Formula	Symmetry	System	Theory	Remark	Result
CaCu2S2	P-3m1	point defect V_Ca, in the growth limit that most favours this defect	r2SCAN with HSE06 band edges	further charges may be stable	E_form at the VBM (q = -2) 1.86 eV
Na2CaP2S6·8H2O	C2/c	point defect F_O, 8f site at (0.01, 0.04, 0.65), in equilibrium with the host's decomposition products	r2SCAN+rVV10 with HSE06 band edges	-	E_form at the VBM (q = +1) -0.14 eV; E_form at the VBM (q = 0) 2.47 eV; E_form at the VBM (q = -1) 4.10 eV